First-principles data

formula	system	theory	remark	reaction energy (from the separated reactants to the product) [eV]
a-SiO2 slab carrying 1.4 free OH per nm² of surface	etch step (*O)3Si(OH) + H2O(g) → (*O)2Si(OH)2 + *OH (H2O breaking the Si-O back bond, with a neighbouring group of the surface as the proton's relay), at the Si that starts bonded to O at 1.62, O at 1.64, O at 1.64 and O at 1.66 Å, whose 1.64 Å bond breaks, 1.45 nm² cell	HSE06-D3(BJ)//r2SCAN+rVV10	not checked against measurements; one patch of a glass that a learned potential made; one site of one small amorphous model; other bonds change too; the surface is metastable, as it has a lower form	-0.95